formula, symmetry, case, functional, remark, result
Ca2Pt3O8, "C2/m, #12", at T = 600 K, r2SCAN, -, frequency below which heat is carried in 100 nm grains (50%) 84 cm-1; frequency below which heat is carried in 100 nm grains (90%) 198 cm-1
BaSi(AsO4)2, "C2/m, #12", free holes, r²SCAN+SOC, -, Seebeck coefficient at 900 K (doping 1e+18 per cm³) 794 μV/K; Seebeck coefficient at 900 K (doping 1e+19 per cm³) 596 μV/K; Seebeck coefficient at 900 K (doping 1e+20 per cm³) 397 μV/K; Seebeck coefficient at 900 K (doping 1e+21 per cm³) 198 μV/K
AlAsTe, Pca21, at 300 K, r2SCAN, -, cubic forces at classical thermal displacements percent of harmonic 16; four phonon percent of heat carrying phonons scattering 9; tunnelling percent of conductivity 2
KSrAsO4·8H2O, "I41md, #109", -, r2SCAN, -, rms displacement along one axis at 0 K (K) 0.062 Å; rms displacement along one axis at 0 K (Sr) 0.046 Å; rms displacement along one axis at 0 K (H) 0.137 Å; rms displacement along one axis at 0 K (As) 0.040 Å; rms displacement along one axis at 0 K (O) 0.073 Å
wurtz-stannite Cu2MgSiS4, -, -, r2SCAN, signs depend on the cell's orientation, second-harmonic coefficient (d31) 3.93 pm/V; second-harmonic coefficient (d32) 1.14 pm/V; second-harmonic coefficient (d33) -0.51 pm/V
Nd2BiN, "P4/nmm, #129", -, r²SCAN+SOC, "The undoped crystal's own electrons and holes change the coefficient by 10 μV/K or more up to 10²⁰ per cm³ at 300 K, up to 10²¹ at 600 K and up to 10²¹ at 900 K, and the second set's often at heavier doping and lower temperature too. Those values, of which some even have their sign reversed, hang on the overlap, and on giving electrons and holes the same relaxation time. r2SCAN can close a real gap. In the DFT code and without spin-orbit coupling, HSE06 gives these bands no gap", undoped carriers of each sign (300 K) 1.8e+20 per cm³; undoped carriers of each sign (600 K) 2.3e+20 per cm³; undoped carriers of each sign (900 K) 2.9e+20 per cm³
Mg2TiGeN4, Pmn21, electrons, HSE06+SOC, -, Seebeck coefficient at 600 K (doping 1e+18 per cm³) -631 μV/K; Seebeck coefficient at 600 K (doping 1e+19 per cm³) -433 μV/K; Seebeck coefficient at 600 K (doping 1e+20 per cm³) -240 μV/K; Seebeck coefficient at 600 K (doping 1e+21 per cm³) -90 μV/K
double perovskite Ba2MgTeO6, -, free holes, r²SCAN+SOC, -, highest power factor over relaxation time (300 K) 33 ×10¹⁰ W/(m K² s); highest power factor over relaxation time (600 K) 56 ×10¹⁰ W/(m K² s); highest power factor over relaxation time (900 K) 64 ×10¹⁰ W/(m K² s)
HfP2O6F2, "P-3m1, #164", CB electrons, r²SCAN+SOC, -, Seebeck coefficient at 600 K (doping 1e+18 per cm³) -641 μV/K; Seebeck coefficient at 600 K (doping 1e+19 per cm³) -443 μV/K; Seebeck coefficient at 600 K (doping 1e+20 per cm³) -248 μV/K; Seebeck coefficient at 600 K (doping 1e+21 per cm³) -70 μV/K
Sr10FeRu4O20, "I4/m, #87", at T = 300 K, r²SCAN+U, -, lattice thermal conductivity 3.3 W/(m K); isotopically pure lattice thermal conductivity 3.3 W/(m K); lattice thermal conductivity in 100 nm grains 2.6 W/(m K); lattice thermal diffusivity 1.3 mm²/s; isochoric heat capacity 2.52 MJ/(m³ K); heat capacity weighted anharmonic linewidth percent of frequency 3.7
Ag3Mg2SbO6, P3112, -, r2SCAN, -, compliances at 0 K (S11 + S12) 4.38 1/TPa; compliances at 0 K (S13) -0.67 1/TPa; compliances at 0 K (S33) 2.80 1/TPa
Ba2SmNbO6 (barium samarium niobate), "Fm-3m, #225", CB electrons, HSE06, -, highest power factor over relaxation time (300 K) 39 ×10¹⁰ W/(m K² s); highest power factor over relaxation time (600 K) 76 ×10¹⁰ W/(m K² s); highest power factor over relaxation time (900 K) 110 ×10¹⁰ W/(m K² s)